DFT results

formula	symmetry	case	functional	remark	result
Ti3Mo2Co(101) surface	P4/mmm, #123	slab thickness = 11.6 Å	optB88-vdW	doubtful: it includes the strain energy of another functional's geometry	surface energy 2.59 J/m2
KNa2CrO4(100) surface	I-42m, #121	slab thickness = 14.4 Å	DFT-PBEsol	-	surface energy 0.47 J/m2
SnGe(001) surface	P21, #4	slab thickness 15.1 Å, H-passivated	SOGGA	-	electron affinity 4.18 eV
YVO4	I41/amd, #141	Cr-for-Y substitution (Cr_Y), substituted fraction x = 1/8	PBEsol+DMFT	-	largest lasting moment of a d shell in the paramagnet 2.942 μB; largest instantaneous moment of a d shell 3.083 μB
RhCo2NiAg2	P1, #1	-	DFT-r2SCAN	doubtful: the reference from which the result counts may be unsound	energy of mixing from RhCo3Ag2 and RhNi3Ag2 in the Cm structure -1.139 meV/atom
Zr3Au2Zn4(001) surface	C2/m, #12	slab thickness = 7.0 Å	HISS	-	work function 4.12 eV
Pb2GeO4	Fddd, #70	-	DFT-r2SCAN	-	mean electronic relative permittivity 5.086; long-wavelength refractive index (mean over directions) 2.255
Ba4ScNb3O12	Im-3m, #229	neutral O vacancy (VO) (next to 1 Nb and 1 Sc), 40-site supercell	DFT-PBEsol	-	density of states within about 0.4 eV of the Fermi level 0.299 states/eV per atom
RbSnCl3(100) surface	P21/m, #11	slab thickness = 10.9 Å	DFT-PBEsol	-	ionization potential 5.97 eV
IrSnSe	P21/c, #14	-	LAK	doubtful: it includes the strain energy of another functional's geometry	formation energy -0.39 eV/atom
Ta2W3Mo2	C2/m, #12	Sc-for-Ta substitution (ScTa), dopant: Sc, 25%	DFT-HSE06	-	density of states within about 0.4 eV of the Fermi level 0.431 states/eV per atom
Co3Ni2Al5	-	(101) film, about 11 Å thick ({510} on the underlying cubic axes), with In for the outermost Al	DFT-r2SCAN	doubtful	work function 4.32 eV